DFT results

1. tetragonal PtPb<sub>4</sub> [P4/nbm]: PBE crystallographic density D<sub>x</sub> 11.94 g/cc, energy relative to competing phases -23 meV atom⁻¹, cohesive energy E<sub>c</sub> 3.58 eV per atom, Fermi-level density of states 0.55 per eV per atom
2. AlGaAsSb/Ga<sub>3</sub>InAs<sub>4</sub> (ε = +1%, cation-first stacking, Te–Zn pairs): our DFT code (PBE) (remark: positive if it keeps its carrier in the second material) offset between the valence band maxima -0.675 eV, conduction band discontinuity 0.973 eV
3. orthorhombic La<sub>2</sub>Ni<sub>2</sub>Zn [Immm]: r2SCAN crystallographic density D<sub>x</sub> 7.52 g/cc, energy relative to competing phases 2 meV atom⁻¹, cohesive energy E<sub>c</sub> 4.05 eV per atom, Fermi-level density of states 0.77 per eV per atom
4. trigonal Ti<sub>4</sub>NbGe<sub>3</sub> [P-31m]: r2SCAN cell volume per atom 16 Å³ per atom
5. trigonal In<sub>3</sub>Te<sub>2</sub>Se<sub>2</sub> [P-3m1]: optB86b-vdW exfoliation energy per unit area 22.0 meV Å⁻²
6. Ba(OH)Br·2H2O [P4/nmm]: DD-r2SCANH with spin-orbit coupling DD-r²SCANH direct–fundamental gap difference E<sub>g</sub>,dir − E<sub>g</sub> 0.00 eV
7. LaPdSi3 [I4mm], (110) surface: r2SCAN E<sub>surf</sub> 1.1 J m⁻²
8. Mg center in Al<sub>9</sub>Ga<sub>27</sub>N<sub>36</sub>: VASP (PBE+U) defect level above the VBM 0.3950 eV, nonradiative hole capture barrier 4.06e-05 eV, log10(h⁺ capture coeff.) -4.51 cm³/s, T<sub>peak</sub> (DLTS) 158 K